Computed values

According to LDA, a Cd-for-In substitution (6-fold site) in In2GaSeS3 in No. 156 (1/8 substitution) has a substitution energy of -0.61 eV.

According to PBEsol, Ni at a substitutional site in hcp Au (1/36 substitution) has a substitution energy of 0.33 eV.

According to PBE, a N-for-O substitution (next to 2 Ti) in Ba2TiTaO6 in No. 65 (1/18 substitution) (remark: doubtful: it includes the strain energy of another functional's geometry) has a substitution energy of 2.85 eV.

At the PBEsol level, a Hg-for-In substitution in Ag6InSn in No. 123 (1/4 substitution) shows a substitution energy of 0.25 eV.

At the PW91 level, Sb substituting for Se in MgHgSeTe in R3m (1 in 7) (remark: doubtful: it includes the strain energy of another functional's geometry) shows a substitution energy of 2.38 eV.

At the PBEsol level, an In-for-Zn substitution in LiZnSb in No. 36 (1/8 substitution) (remark: doubtful) shows a substitution energy of 0.89 eV.

According to PET-OMat-S+D3(BJ) (machine-learned potential), Pb substituting for Bi (site 2 of 3) in nevskite (BiSe) in P-3m1 (1 in 18) has a substitution energy of -0.48 eV.

At the PBE level, a B-for-Si substitution (4-fold site) in Sn2GeSi3N8 in No. 44 (1/6 substitution) shows a substitution energy of 2.51 eV.